Compound	Case	Functional	Remark	Defect transition level (+1/-1) above E_V of Si0.5Ge0.5 [eV]
H_i near the interface of Si0.5Ge0.5 pseudomorphically grown on Si(001)	in the Si0.5Ge0.5, 1.4 Å from interface 1, relaxed at charge +1 with bonds to 1 Ge + 1 Si and at charge -1 with bonds to 1 Si	TASK	one site in one model; its depth differs with its charge; the same calculation in HSE06 missed its lab check	0.11